Calculated properties

According to r2SCAN, interstitial Co diffusion in hexagonal Ti (titanium) (P6_3/mmc) has a magnetic moment of Co at the transition state of 0.0 Bohr magnetons, a relaxation volume at the saddle point of 13.2 Å³ and a minimum Co-Ti distance at the transition state of 2.23 Å.